DFT results

compound, symmetry, system, theory, remark, result
baddeleyite (zirconia), -, C_O–Ca_Zr complex, PBE0, the host may rearrange around C_O–Ca_Zr(+2); the host may rearrange around C_O–Ca_Zr(+1), (2+/+) charge transition level above the VBM 3.52 eV
Cd2ZnSe3 (cadmium zinc selenide), "Imm2, no. 44", "point defect V_Se, site 2b at 0 0.5 0.72", HSE06, -, (2+/0) charge transition level above the VBM 1.25 eV; (2+/0) charge transition level below the CBM 0.46 eV
YNiSb (yttrium nickel antimonide), "F-43m, no. 216", point defect V_Sb, DD-RSH-CAM, -, (+/0) charge transition level above the VBM 0.16 eV; (+/0) charge transition level below the CBM 0.03 eV
AuBaLaS2Se, "Cmcm, no. 63", point defect Zr_La, HSE06, further charges may be stable, (+/0) charge transition level above the VBM 1.91 eV; (+/0) charge transition level below the CBM 0.52 eV